At the r2SCAN level, Siᵢ in 3C-SiC (F-43m, cubic) (3C phase, defect charge +2, point group Td) (remark: the ground state's spin is unsure; another spin is lower in r2SCAN) shows an average distance between the defect Si atom and 4 neighboring C atoms of 1.835 Å and a total magnetic moment (spin contribution) of 2 Bohr magnetons.